1. formation of Mo(GeH₂Cl)Cl₄ from MoCl₅ and GeH₂ via gas-phase insertion: ωB97M-V//ωB97X-D3(BJ) (remark: this method missed its lab check on transition metals' reaction enthalpies; the bond is only partly broken in the product) reaction enthalpy at 298 K -219.9 kJ/mol, Gibbs energy of reaction at 100 °C and 1 bar -157.9 kJ/mol, Gibbs energy of reaction at 200 °C and 1 bar -141.1 kJ/mol, Gibbs energy of reaction at 300 °C and 1 bar -124.4 kJ/mol, Gibbs energy of reaction at 400 °C and 1 bar -107.8 kJ/mol
2. gas-phase protolysis Ir(acac)(CO)2 + (CH3)2NNH2 → Ir(CH3N(CH3)NH)(CO)2 + Hacac, Hacac: acetylacetone (enol), acac: acetylacetonate: PW6B95-D3(BJ)//ωB97X-D3(BJ) (remark: the same calculation in ωB97M-V missed its lab check on transition metals' reaction enthalpies) reaction enthalpy at 298 K 64.2 kJ/mol
3. bimolecular gas-phase exchange TiF₄ + SiCl(CH₃)₃ → TiClF₃ + SiF(CH₃)₃: CCSD(T)//ωB97X-D3(BJ) (remark: not checked against measurements) reaction enthalpy at 298 K -18.1 kJ/mol
4. protolytic elimination of HCl from WO₂Cl₂ + CH₃CH₂OH to form WO₂(CH₃CH₂O)Cl in the gas phase: PW6B95-D3(BJ)//ωB97X-D3(BJ) (remark: the same calculation in ωB97M-V missed its lab check on transition metals' reaction enthalpies) reaction enthalpy at 298 K -3.6 kJ/mol
5. the gas-phase protolysis Sn(CH3)3Cl + HCl → Sn(CH3)2Cl2 + CH4: PW6B95-D3(BJ)//ωB97X-D3(BJ) reaction enthalpy at 298 K -118.0 kJ/mol
6. vapor-phase reaction of SiH(CH₃)₃ with SiH₃N(CH₃)₂ to form SiH(CH₃)₂(N(CH₃)₂) and SiH₃CH₃: r2SCAN-D4//ωB97X-D3(BJ) (remark: not checked against measurements) reaction enthalpy at 298 K -6.2 kJ/mol
7. formation of Zr(SiHCl₂)Cl₃ from ZrCl₄ and SiHCl via gas-phase insertion: ωB97M-V//ωB97X-D3(BJ) (remark: this method missed its lab check on transition metals' reaction enthalpies; the bond is only partly broken in the product) reaction enthalpy at 298 K -86.6 kJ/mol, Gibbs energy of reaction at 100 °C and 1 bar -29.9 kJ/mol, Gibbs energy of reaction at 200 °C and 1 bar -14.0 kJ/mol, Gibbs energy of reaction at 300 °C and 1 bar 1.8 kJ/mol, Gibbs energy of reaction at 400 °C and 1 bar 17.5 kJ/mol
8. protolytic elimination of HF from InF₃ + CH₃SH to form In(CH₃S)F₂ in the gas phase: ωB97M-V//ωB97X-D3(BJ) reaction enthalpy at 298 K -44.2 kJ/mol, Gibbs energy of reaction at 100 °C and 1 bar -40.1 kJ/mol, Gibbs energy of reaction at 200 °C and 1 bar -38.4 kJ/mol, Gibbs energy of reaction at 300 °C and 1 bar -36.7 kJ/mol, Gibbs energy of reaction at 400 °C and 1 bar -35.0 kJ/mol